Calculated properties

Q: What does transition-state theory on optB88-vdW//r2SCAN+rVV10 give for the reaction O-H* + HfCp(NMe2)3 → O-Hf(C5H5)(NMe2)2* + HNMe2 (HfCp(NMe2)3 = (cyclopentadienyl)tris(dimethylamido)hafnium) at a full inhibitor layer of butyltrihydroxysilane (bound by Si(nBu)(OH)3 + H* → SiC4H11O2* + H2O; 2.8 per nm²) on amorphous SiO2 surface with an OH density of 4.1 nm⁻² (10 Pa gas pressure, 1.45 nm² cell) (remark: not checked against measurements; an unconfirmed saddle; one patch of a glass that a learned potential made; the slab has a lower form; with estimated vibrations)?
A: The common logarithm of the forward reaction rate coefficient (per second, from the adsorbed state) at 250 °C is -2.7.

Task: estimate the transition-state theory on optB88-vdW//r2SCAN+rVV10 result for the reaction MoCl5 → MoCl4* + Cl* at a full inhibitor layer of trichloro(propyl)silane (bound by Si(nPr)Cl3 + H* → SiC3H7Cl2* + HCl; 2.7 per nm²) on amorphous Al2O3 surface with an OH density of 7.2 nm⁻² (10 Pa gas pressure, 1.11 nm² cell) (remark: not checked against measurements; from a constrained structure, not a true saddle; one patch of a glass that a learned potential made; the slab has a lower form; with estimated vibrations).
Answer: common logarithm of the forward reaction rate coefficient (per second, from the adsorbed state) at 400 °C -1.3

Task: estimate the transition-state theory on optB88-vdW//r2SCAN+rVV10 result for the reaction [C2H3O2]* + MoO2(acac)2 → acac* + [C2H3O2]MoO2(acac) (MoO2(acac)2 = bis(acetylacetonato)dioxomolybdenum) at a full inhibitor layer of acetic acid (bound by AcOH + NH2* → C2H3O2* + NH3; 4.3 per nm²), less one molecule per cell, on amorphous Si3N4 with 4.3 NH2 and 4.3 NH per nm² (1.16 nm² cell, gas at 10 Pa) (remark: not checked against measurements; a higher saddle may lie on the way; a structure isn't fully relaxed; crowded by its periodic images; from a constrained structure, not a true saddle; its edge-sharing tetrahedra may be unusually reactive; one patch of a glass that a learned potential made; the slab has a lower form; with estimated vibrations).
Answer: common logarithm of the forward reaction rate coefficient (per second, from the adsorbed state) at 250 °C -21.5

Q: What does transition-state theory on rev-vdW-DF2//r2SCAN+rVV10 give for the reaction [CH3O3S]* + HfCp(NMe2)3 → NMe2* + [CH3O3S]Hf(C5H5)(NMe2)2* (HfCp(NMe2)3 = (cyclopentadienyl)tris(dimethylamido)hafnium) at a full inhibitor layer of methanesulfonic acid (bound by MeSO3H → CH3SO3* + ½ H2; 6.1 per nm²), less one molecule per cell, on bare W(110) surface (10 Pa gas pressure, 1.48 nm² cell) (remark: not checked against measurements; a lower path may exist; from a constrained structure, not a true saddle; with estimated vibrations)?
A: The common logarithm of the forward reaction rate coefficient (per second, from the adsorbed state) at 250 °C is -47.5.

Q: What does transition-state theory on rev-vdW-DF2//r2SCAN+rVV10 give for the reaction HfCl4 → HfCl3* + Cl* at a full inhibitor layer of butylamine (bound by BuNH2 + OH* → C4H10N* + H2O; 4.2 per nm²), less one molecule per cell, on amorphous HfO2 surface with an OH density of 6.7 nm⁻² (10 Pa gas pressure, 1.19 nm² cell) (remark: not checked against measurements; an unconfirmed saddle; one patch of a glass that a learned potential made; with estimated vibrations)?
A: The common logarithm of the forward reaction rate coefficient (per second, from the adsorbed state) at 250 °C is 8.7.

Q: What does transition-state theory on optB88-vdW//r2SCAN+rVV10 give for the reaction Mo(NtBu)2(NMe2)2 → Mo(NtBu)2(NMe2)* + NMe2* (Mo(NtBu)2(NMe2)2 = bis(tert-butylimido)bis(dimethylamido)molybdenum) at a full inhibitor layer of aniline (bound by aniline → C6H6N* + ½ H2; 2.6 per nm²), less one molecule per cell, on bare Mo(110) surface (10 Pa gas pressure, 1.54 nm² cell) (remark: not checked against measurements; an unconfirmed saddle; with estimated vibrations)?
A: The common logarithm of the forward reaction rate coefficient (per second, from the adsorbed state) at 250 °C is 5.0.

Q: What does transition-state theory on optB88-vdW//r2SCAN+rVV10 give for the reaction Hf(NMe2)4 → Hf(NMe2)3* + NMe2* (Hf(NMe2)4 = tetrakis(dimethylamido)hafnium) at a full inhibitor layer of 1,3-dimethylimidazol-2-ylidene (bound by IMe → C5H7N2* + ½ H2; 3.4 per nm²), less one molecule per cell, on bare Cu(111) surface (10 Pa gas pressure, 1.48 nm² cell) (remark: not checked against measurements; the inhibitors move aside, over an unknown barrier; with estimated vibrations)?
A: The common logarithm of the forward reaction rate coefficient (per second, from the adsorbed state) at 250 °C is -17.0.

Q: What does transition-state theory on rev-vdW-DF2//r2SCAN+rVV10 give for the reaction Ru(tmm)(CO)3 → Ru(tmm)(CO)2* + CO* (Ru(tmm)(CO)3 = tricarbonyl(trimethylenemethane)ruthenium) at a full inhibitor layer of thiophene (bound by thiophene → C4H4S*; 2.5 per nm²), less one molecule per cell, on bare Ru(0001) surface (10 Pa gas pressure, 1.57 nm² cell) (remark: not checked against measurements; from a constrained structure, not a true saddle; the inhibitors move aside, over an unknown barrier; the top may be a constrained point on the way into the layer; with estimated vibrations)?
A: The common logarithm of the forward reaction rate coefficient (per second, from the adsorbed state) at 250 °C is 7.6.